Computed values

r²SCAN predicts that Mo-site Pb in RhMoZr2 (No. 123) (site fraction 1/8) has a DOS near EF (about ±0.4 eV) of 0.759 states/eV per atom.
GGA-PBEsol predicts that a neutral Si-on-Mg antisite in AlPt4Mg2Si3 (No. 115) (40-atom simulation cell) has a DOS near EF (about ±0.4 eV) of 0.397 states/eV per atom.
MS-B86bl gives Cu-site Au (site 4 of 4) in AlCu2Ag2 (No. 156) (6.25% Au doping) a DOS near EF (about ±0.4 eV) of 0.273 states/eV per atom.
LDA gives a neutral Co vacancy in D019 Co3Pt (P63/mmc) (24-atom cell) a DOS near EF (about ±0.4 eV) of 1.076 states/eV per atom, a spin polarization P close to the Fermi level of -44.65 %, a total spin magnetic moment of the cell of 30.98 μB and a largest local magnetic moment (spin contribution) of 1.755 μB.
r²SCAN+SOC predicts that In6SrBa4 (No. 187) has a DOS near EF (about ±0.4 eV) of 0.647 states/eV per atom.
vdW-DF2 gives La2Pt3As (Fmmm) a DOS near EF (about ±0.4 eV) of 0.490 states/eV per atom.
r²SCAN+D3(BJ) gives Bi4Sc5Te (No. 87) a DOS near EF (about ±0.4 eV) of 0.351 states/eV per atom.
GAM predicts that Al3RhY3Ge2 (No. 189) has a DOS near EF (about ±0.4 eV) of 0.351 states/eV per atom.
GGA-PBEsol predicts that a neutral vacancy on the P sublattice in IrFeCaP2 (No. 119) (25-atom simulation cell) has a DOS near EF (about ±0.4 eV) of 0.516 states/eV per atom.
HSE predicts that a neutral vacancy on the Ta sublattice (site 2 of 2) in Ti2Ta3C5 (No. 166) (40-atom simulation cell) has a DOS near EF (about ±0.4 eV) of 0.184 states/eV per atom.
r²SCAN predicts that a neutral N-on-As antisite (site 1 of 2) in Al4NAs3 (No. 5) (48-atom simulation cell) has a DOS near EF (about ±0.4 eV) of 0.118 states/eV per atom.
v2-sregTM gives a neutral Sb-on-Pt antisite (site 2 of 5) in Pt5SrSb (No. 2) (42-atom simulation cell) a DOS near EF (about ±0.4 eV) of 0.591 states/eV per atom.
HSE gives Pt8Hf (No. 139) a DOS near EF (about ±0.4 eV) of 0.692 states/eV per atom.
rev-vdW-DF2 gives a neutral vacancy on the S sublattice (next to 3 W) in WTaS4 (No. 187) (24-atom simulation cell) a DOS near EF (about ±0.4 eV) of 0.423 states/eV per atom.
r²SCAN+D4 predicts that a neutral vacancy on the Ag sublattice in Cu2Ag (No. 139) (27-atom simulation cell) has a DOS near EF (about ±0.4 eV) of 0.283 states/eV per atom.
r²SCAN predicts that Sc5PBiAs3 (Imm2) has a DOS near EF (about ±0.4 eV) of 0.164 states/eV per atom and an energy relative to the composition-weighted average of Sc5PBi4 and Sc5PAs4 in their Immm forms of 27.87 meV per atom.